Simulation summary

hydroxylated hexagonal La2O3(0001) (10.0 OH/nm²), surface O atom (bonded to 5 La; 3.3 Å below the adsorbate-free surface's top heavy atom) beside the adsorbed product of the step O-H* + AlMe3 → O-AlMe2* + CH4, adsorbed at a surface density of 0.83 × 10¹⁴ per cm² by r²SCAN+rVV10 (remark: one of several forms of this termination; the surface is metastable, as it has a lower form; the product may have lower forms) -> shortest bond length O-La 2.44 Å, longest bond length O-La 3.01 Å